First-principles data

At the HSE06 level, cubic lead(II) fluoride shows a hole density-of-states effective mass (HSE06) of 14.82 m0, a HSE06 electron DOS mass of 2.15 m0, a p-type Fermi surface complexity factor calculated with the HSE06 hybrid functional of 7.6, a hole mass m_h along the lowest-mass direction with the HSE06 hybrid functional of 3.85 m0, a largest principal hole effective mass (HSE06) of 3.85 m0 and a min[E_VB1(k) − E_VB2(k)] for the top two valence bands near the VBM (HSE06) of 2.22 eV.